First-principles data

compound, system, method, remark, "log10(r_net / s⁻¹) per site at 250 °C, competing reactions neglected", "log10(r_net / s⁻¹) per site at 400 °C, competing reactions neglected", "log10(r_net / s⁻¹) per site at 550 °C, competing reactions neglected"
amorphous SiO2 surface bearing 4.1 OH groups per nm², "reaction O-H* + MoO2Cl2 → O-MoO2Cl* + HCl at a full inhibitor layer of hexamethyldisilazane (bound by SiMe3(NHSiMe3) + H* → SiC3H9* + SiC3H11N; 2.8 per nm²), A = 1.45 nm², P = 10 Pa", transition-state theory on r2SCAN+rVV10, not checked against measurements; one patch of a glass that a learned potential made; the slab has a lower form; with estimated vibrations, -7.8, -6.3, -5.4